First-principles data

| Crystal | Case | Functional | Remark | XPS binding energy of Al 2p with respect to the Fermi level, calibrated to a single experimental line [eV] |
|---|---|---|---|---|
| Ti3AlC(001)/a-HfO2/Ti3AlC(001) stack | Al atom (bonded to 8 Ti at 2.65 to 2.92 Å and 1 Hf at 3.13 Å; in the electrode's outer plane) in a stack | PBEsol ΔSCF on r²SCAN geometries | atoms' shifts narrowly missed their lab check; one small model of the interface; the stack's own moments are left out | 72.14 |
| amorphous Al2O3 between TaN(001) electrodes with 4.8 more O per nm² | Al atom (bonded to 4 O at 1.74 to 1.79 Å; 3.6 Å into the amorphous Al2O3 from the electrode's outer plane) in a stack | r²SCAN ΔSCF | atoms' shifts narrowly missed their lab check; one small model of the interface; the stack has a lower, rebuilt form; the oxide's binding energies are probably too high | 74.87 |
| TiN(001)/amorphous Al2O3/TiN(001) with an excess of 5.2 O atoms nm⁻² | Al atom (bonded to 5 O at 1.78 to 2.09 Å; 2.1 Å from the defect's centre; 3.8 Å into the amorphous Al2O3 from the electrode's outer plane) at interstitial H (2.5 Å into the amorphous Al2O3 from the electrode's outer plane) in a stack | PBEsol ΔSCF on r²SCAN geometries | atoms' shifts narrowly missed their lab check; one small model of the interface; the stack has a lower, rebuilt form; the oxide's binding energies are probably too high | 74.65 |